titanium diboride (space group P6/mmm, #191), Zr_Ti | RPBE on r2SCAN geometries (remark: not checked against measurements; may not be converged with the cell's size) | heat of solution of zirconium (references: bulk Zr and bulk Ti): 0.62 eV
unsupported 6-cation-layer (001) slab cleaved from ferroelectric o-Hf0.5Zr0.5O2 (Pca21), polar c axis, alternate Hf and Zr layers, 1 × 2 in-plane cell, OH⁻/H⁺ passivation (2 of each, OH⁻ on the positive face, H⁺ on the negative face), 1 Ba-for-Hf substitution and 1 O vacancy per 53 Å² cell, dopants in the outermost cation plane at the negative face | LDA on r2SCAN+rVV10 geometries (remark: not checked against measurements; sensitive to the arrangement of H) | vacuum-level offset of the doped film minus that of the undoped film (positively polarized surface relative to negatively polarized surface): -0.52 eV
interstitial H in amorphous InGaZnO4 of low density (5.24 g/cm³), 168-atom sample no. 6 | HSE06 (relaxed in HSE06) + transition-state theory with r2SCAN prefactors (remark: a learned potential made the glass; the activation energy is too high, to judge by measurements) | log₁₀ D_eff (cm² s⁻¹) at 100 °C, accounting for trapping in charge state -1, with the Fermi level at the conduction-band minimum: -20.5
Mo(110) with a (2×1) half-layer of O in threefold hollows, band of the umbrella of CH3 bonded to N (mixed with the antisymmetric deformation of CH3 bonded to N; 2 modes per cell) at the reacting site after the step SiMe3(NMe2) → SiMe3* + NMe2*, cell area 1.1 nm² | rev-vdW-DF2 (remark: not checked against measurements; the product may have lower forms) | IR intensity per cell with the field normal to the surface: 0.3 km/mol
aqueous conversion of [NbO(C10H13N2O8)(H2O)] (distorted pentagonal bipyramidal, singlet, ligand bound by 2 amine N and 3 carboxyl O, protonated at carboxyl O) to [Nb(C10H12N2O8)(OH)] (pentagonal bipyramidal, singlet, ligand bound by 2 amine N and 4 carboxyl O), balanced by liquid water; ligand, in any protonation state: ethylenediaminetetraacetate | PBE0-D3(BJ)/SMD//B3LYP-D4 with no outer waters (remark: not checked against measurements) | standard-state Gibbs free energy change (25 °C): -21.6 kJ/mol
monoclinic ZrO2 (space group P21/c), interstitial N, net spin 1 μB at charge -2 and 0 μB at charge -3 | HSE06 hybrid DFT (remark: one charge is never the lowest (negative U); such energies were too low in their lab check) | vertical emission energy for radiative electron capture at charge state -2: 0.66 eV | Franck-Condon photoionization energy for electron release from charge -3: 4.14 eV
hexagonal gallium(III) nitride, Cu_Ga, 1×10^20 uncharged defects per cm³, each with 2 unpaired electrons | HSE06 (partly with r2SCAN force constants) + T-matrix and Boltzmann transport (remark: the same calculation in r2SCAN missed its lab check; leaves out scattering by the defect's spin or reorientation; rough, as its electronic state depends on the k-points) | average inverse relaxation time for phonon-defect scattering at 1 THz: 0.27 ns⁻¹ | average inverse relaxation time for phonon-defect scattering at 1.5 THz: 1.5 ns⁻¹ | average inverse relaxation time for phonon-defect scattering at 2 THz: 5.5 ns⁻¹ | average inverse relaxation time for phonon-defect scattering at 3 THz: 43 ns⁻¹ | average inverse relaxation time for phonon-defect scattering at 4 THz: 64 ns⁻¹ | average inverse relaxation time for phonon-defect scattering at 6 THz: 40 ns⁻¹
clean, distorted cubic TaN(100) surface, C atom (bonded to 3 H and Al) of intact adsorbed AlMe2(OiPr), at a coverage of 0.65/nm² | r2SCAN ΔSCF on r2SCAN+rVV10 geometries (remark: not checked against measurements; the thin slab distorts; the surface is metastable, as it has a lower form; the slab is probably too thin, so it may be 0.4 eV off; the hole is probably overscreened in this small cell) | ΔBE (C 1s, adsorbate-free surface WF added) vs. C bonded to 3 H and Al in the gas-phase DMAI monomer, AlMe2(OiPr): -1.49 eV | final-state (screening) part of the C 1s shift (relative to C bonded to 3 H and Al in gaseous AlMe2(OiPr), after adding the adsorbate-free surface's work function): -1.54 eV
amorphous Si3N4 with surface concentrations [F] = 4.3 nm⁻² and [NH] = 4.3 nm⁻², etch step (*N)2SiF2 + ClF3(g) → (*N)SiF3 + *N(ClF2) (ClF3 breaking the Si-N back bond; once the site has reacted with 1 HF), 1.16 nm² slab cell, reaction at the Si with starting bonds of 1.58 and 1.58 Å to F and 1.72 and 1.74 Å to N, of which the 1.72 Å one is cleaved | r2SCAN+rVV10 (remark: not checked against measurements; its edge-sharing tetrahedra may be unusually reactive; one patch of a glass that a learned potential made; one site of one small amorphous model; the surface is metastable, as it has a lower form) | ΔE_rxn from isolated reactants to product: -2.22 eV
bare monoclinic-phase HfO2 (-111) substrate, Cl atom (bonded to Si, and to Hf of the surface; Cl-Si 2.37 Å, Cl-surface Hf 2.70 Å; one of 2 alike) of intact adsorbed Si2Cl6, at a coverage of 0.76/nm² | HSE06 ΔSCF on r2SCAN+rVV10 geometries (remark: not checked against measurements; at best metastable, as a reacted form is lower) | Cl 2p3/2 XPS chemical shift referenced to the Cl atom bonded to Si in the free Si2Cl6 molecule: -2.79 eV
N on Si's site near the interface of pseudomorphic Si0.75Ge0.25 on Si(001), 2.4 Å deep on the Si side of interface 1, 4 Si bonds at the site | HSE06 hybrid DFT (remark: one site in one model) | total spin magnetic moment (q = -1): 0.00 μ_B | nearest-neighbour distance of the N atom (N–Si), q = -1: 1.814 Å | intrinsic atomic orbital charge, N atom, q = -1: -0.99 e
the first transition state in the aqueous cleavage of the Si-O bond of Si(OH)2F-OSi(OH)3 (a cluster model of SiO2) by F⁻, 1 further explicit water, etchant at 1 mol/L, associative path; at this point: Si-F forms | B3LYP-D4/C-PCM | length of the Si–O bond to the leaving group: 1.632 Å | imaginary frequency (absolute value): 184 cm⁻¹ | r(Si–F, forming): 2.285 Å | angle of the bond being formed to the leaving-group bond: 85 deg